two-step (AB) thermal ALD of Rh on single-crystal Rh(211), A = Rh(CH$_{2}$CHCH$_{2}$)(CO)$_{2}$, B = H$_{2}$O, doses: 10 Pa for 2 s then 100 Pa for 10 s, with 5 s purges
functional: a mean-field microkinetic model on rev-vdW-DF2 (worse than guessing on published processes)
remark: this model missed its lab check; every site acts as a step edge in the model; the precursor already loosens a ligand as it lands; the model has no sink for the precursor's carbon, so any that stays limits growth; self-limited growth
net Rh deposition per ALD cycle at 200 °C: 2.2 atoms/nm²
net Rh deposition per ALD cycle at 300 °C: 16 atoms/nm²
net Rh deposition per ALD cycle at 400 °C: 9.0 atoms/nm²